{"compound": "α-cristobalite SiO2(101) with 4.9 single Si-OH groups per nm²", "system": "reaction O-Co(acac)2* + H2O → O-Co(OH)(acac)* + Hacac (co-reactant's ligand exchange; following O-H* + Co(acac)3 → O-Co(acac)2* + Hacac; the grafted Co is bonded to one O and one OH of the surface), 1.63 nm² cell", "method": "r2SCAN+rVV10", "R(Co-O) in the transition-state geometry, longer of the two bonds broken [Å]": 1.95, "lower bound on the magnitude of the imaginary frequency at the transition state [1/cm]": 123}